Calculations on an ordered monolayer of the alkyne C12H5F17 (R-C≡CH → RCC* + ½ H2, R = 1H,1H,2H,2H-perfluorodecyl) on clean cobalt (0001) surface (3.81 molecules/nm², 2 per cell) with rev-vdW-DF2 (remark: this kind of calculation missed its lab check; such tilts were far too large) yield an average cant angle of the tails, measured from the surface normal of 27 °.

With rev-vdW-DF2, we obtain for an ordered monolayer of the thiol C6H6S (R-SH → RS* + ½ H2, R = phenyl) on bare RuAl(110) (3.19 molecules per nm², 2 per cell) (remark: this kind of calculation missed its lab check; r2SCAN+rVV10's magnetism here may be an artefact; such tilts were far too large; a ring has leant over, and binds through its carbons) an average cant angle of the tails, measured from the surface normal of 64 °.

With rev-vdW-DF2, we obtain for an ordered monolayer of C6H6O (R-OH → RO* + ½ H2, R = phenyl) on clean molybdenum (110) surface (4.77 molecules/nm², 2 per cell) (remark: this kind of calculation missed its lab check; such tilts were far too large) an average cant angle of the tails, measured from the surface normal of 9 °.

With rev-vdW-DF2, we obtain for an ordered monolayer of the carboxylic acid C5H10O2 (R-COOH → RCOO* + H*, R = butyl, H* on a surface anion) on pristine (0001) surface of hexagonal La₂O₃ (4.99 molecules/nm², 2 per cell) (remark: this kind of calculation missed its lab check; such tilts were far too large; includes a rearrangement of the surface) an average cant angle of the tails, measured from the surface normal of 35 °.

With rev-vdW-DF2, we obtain for an ordered monolayer of the carboxylic acid C11H5F17O2 (R-COOH → RCOO* + H*, R = 1H,1H,2H,2H-perfluorodecyl, H* on a surface anion) on bare rutile GeO₂(110) (2.24 molecules/nm², 2 per cell) (remark: this kind of calculation missed its lab check; sensitive to the slab's thickness; such tilts were far too large) an average cant angle of the tails, measured from the surface normal of 54.5 °.

With rev-vdW-DF2, we obtain for an ordered monolayer of the alkyne C20H38 (R-C≡CH → RCC* + ½ H2, R = octadecyl) on clean silver (111) surface (3.97 molecules/nm², 2 per cell) (remark: this kind of calculation missed its lab check; such tilts were far too large) an average cant angle of the tails, measured from the surface normal of 47.5 °.

Calculations on an ordered monolayer of the amine C18H39N (R-NH2 → RNH2*, R = octadecyl) on bare ZrN(100) (3.82 molecules per nm², 2 per cell) with rev-vdW-DF2 (remark: this kind of calculation missed its lab check; such tilts were far too large) yield an average cant angle of the tails, measured from the surface normal of 49 °.

Calculations on an ordered monolayer of the aminosilane C14H16F17NSi (O-H* + R-SiMe2(NMe2) → O-SiMe2R* + HNMe2, R = 1H,1H,2H,2H-perfluorodecyl) on Si(111), with one OH on each top Si atom (2.23 molecules per nm², 2 per cell) with rev-vdW-DF2 (remark: this kind of calculation missed its lab check; such tilts were far too large) yield an average cant angle of the tails, measured from the surface normal of 51 °.

With rev-vdW-DF2, we obtain for an ordered monolayer of the amine C6H7N (R-NH2 → RNH2*, R = phenyl) on bare (10-10) surface of AlN (2.59 molecules/nm², 2 per cell) (remark: this kind of calculation missed its lab check; such tilts were far too large; protons moved, so the layer isn't quite the equation's product) an average cant angle of the tails, measured from the surface normal of 66 °.

With rev-vdW-DF2, we obtain for an ordered monolayer of the thiol C8H18S (R-SH → RS* + H*, R = octyl, H* on a surface anion) on bare β-Ga₂O₃(010) (2.91 molecules/nm², 2 per cell) (remark: this kind of calculation missed its lab check; such tilts were far too large) an average cant angle of the tails, measured from the surface normal of 58 °.

Calculations on an ordered monolayer of the phosphonic acid C8H19O3P (R-PO(OH)2 → RPO3H* + H*, R = octyl, H* on a surface anion) on bare tetragonal SrTiO3(001), TiO2-ended (2.2 molecules/nm², 2 per cell) with rev-vdW-DF2 (remark: this kind of calculation missed its lab check; such tilts were far too large) yield an average cant angle of the tails, measured from the surface normal of 54.5 °.

With rev-vdW-DF2, we obtain for an ordered monolayer of the thiol C6H5F9S (R-SH → RS* + H*, R = 1H,1H,2H,2H-perfluorohexyl, H* on a surface anion) on bare rutile TiO₂(110) (2.09 molecules/nm², 2 per cell) (remark: this kind of calculation missed its lab check; sensitive to the slab's thickness; such tilts were far too large) an average cant angle of the tails, measured from the surface normal of 62 °.

Calculations on an ordered monolayer of the phosphonic acid C7H9O3P (R-PO(OH)2 → RPO3H* + H*, R = benzyl, H* on a surface anion) on bare α-Al2O3(0001) (3.41 molecules per nm², 2 per cell) with rev-vdW-DF2 (remark: this kind of calculation missed its lab check; such tilts were far too large; protons moved, so the layer isn't quite the equation's product; includes a rearrangement of the surface) yield an average cant angle of the tails, measured from the surface normal of 64.5 °.